one-shot HSE06 on r2SCAN+rVV10 orbitals and geometries run on substrate-free Hf0.5Zr0.5O2 film 6 cation layers thick, cut parallel to the (-111) plane of the monoclinic P21/c crystal, Lu-doped on Hf sites, 2 Lu and 1 O vacancy per 44 Å² cell, Hf and Zr alternating by plane, bare, dopants in the outermost cation layer (remark: the same calculation in r2SCAN+rVV10 missed its lab check) finished: E_seg of Lu from mid-film, negative = favorable = -0.802 eV per Lu
one-shot HSE06 on r2SCAN+rVV10 orbitals and geometries run on a free-standing (0001) film of 6 cation layers cut from hexagonal (P-3m1) La2O3, indexed on a 3.9 × 3.9 × 6.1 Å cell, 2×2 cell, bare, doped with 1 Lu for La per 53 Å² cell, dopants in the second cation layer (remark: the same calculation in r2SCAN+rVV10 missed its lab check) finished: E_seg of Lu from mid-film, negative = favorable = -0.199 eV per Lu